Computed values

optB88-vdW//rev-vdW-DF2 gives *Ni(CH2CHCH) → *Ni + *CH2CHCH on NiSi(111), Ni/Si-terminated (remark: the same calculation in rev-vdW-DF2 missed its lab check; the saddle has no imaginary mode on a rigid slab) a barrier height from the adsorbed reactant to the transition state of 0.73 eV. rev-vdW-DF2 gives an isolated C adatom on clean Ta-terminated θ-TaN(0001) (remark: not checked against measurements) an adatom adsorption energy E_ads (gas-phase atom as zero, negative if bound) of -8.022 eV. r²SCAN+rVV10 gives a surface Rh atom (bonded to 9 Rh, and to 2 C of the adsorbate; 0.2 Å above the adsorbate-free surface's top heavy atom; one of 2 alike) beside intact adsorbed pyrrole on bare Rh(111) (coverage 1.01 per nm²) a shortest Rh-Rh bond distance of 2.67 angstrom, a largest bonded Rh–Rh distance of 2.82 angstrom, a shortest surface–adsorbate Rh–C distance of 2.11 angstrom and a max. Rh-C bond length (substrate-adsorbate) of 2.16 angstrom. ωB97M-V//ωB97X-D3(BJ) predicts that gaseous Rh(MeCp)2⁻ (triplet, anion of: bis(methylcyclopentadienyl)rhodium) (remark: a ground state's spin is unsure) has a S–T gap E_singlet − E_triplet (without ZPVE) of 0.18 eV. a collision-limit estimate on ωB97M-V//PBE0-D3(BJ) predicts that the gas-phase reaction NiCl2 → NiCl + Cl (remark: not checked against measurements) has a log10(k∞,max/s⁻¹) at 200 °C of -23.3, a log10(k∞,max/s⁻¹) at 300 °C of -16.4 and a log10(k∞,max/s⁻¹) at 400 °C of -11.5. HSE06 predicts that substitutional F on the C site (F_C) in 4H-SiC (P63mc) (lowest formation energy configuration for each q) (remark: not checked against measurements) has a lowest eigenvalue of the elastic dipole tensor in charge state +1, with the Fermi level at the VBM (positive for lattice expansion) of -4.3 eV, a middle principal elastic dipole moment at charge +1, Fermi level at VBM (sign convention: positive expands the crystal) of 5.6 eV and an elastic dipole tensor, max. principal value (q = +1, EF at VBM, > 0 for expansion) of 17.9 eV. PBEsol gives a pseudomorphic Co overlayer on Mo(100) (remark: the same calculation in r2SCAN+rVV10 missed its lab check on wetting) an energy cost per film atom of growing monolayer 1 from strain-free bulk metal (negative when wetting is favoured) of -0.30 eV, an energy per atom to add ML 2, referenced to strain-free bulk metal of 0.34 eV, an energy per atom to add ML 3, referenced to strain-free bulk metal of 0.26 eV, a change in surface energy on adding the first monolayer, relative to the bulk metal of -0.49 J/m2, a per-atom atomization energy of the first adsorbed monolayer, to free atoms and the bare substrate of 6.12 eV and an energy per film atom to move the first monolayer from on top of the substrate to just below its top layer of 0.59 eV. optB88-vdW//rev-vdW-DF2 predicts that CHCC adsorbed on the Mo (110) facet (remark: the same calculation in rev-vdW-DF2 missed its lab check) has a formation energy relative to CH4(g) and H2(g) of 2.74 eV.